Computed values

compound; case; functional; remark; result
gas-phase dissociative electron attachment e⁻ + ZnEt(OMe) → Zn(OMe)⁻ + C2H5; -; CCSD(T)//ωB97X-D3(BJ); not checked against measurements; thermochemical threshold energy at 0 K 1.39 eV
interstitial H in a TiN(001)/m-HfO2(010)/TiN(001) stack; 3.1 Å deep in the electrode from interface 1, areal density 9.4×10¹³ cm⁻²; LAK; "one site in one model; not checked against measurements"; formation energy at the electrode's Fermi level (against H2 molecules) 2.46 eV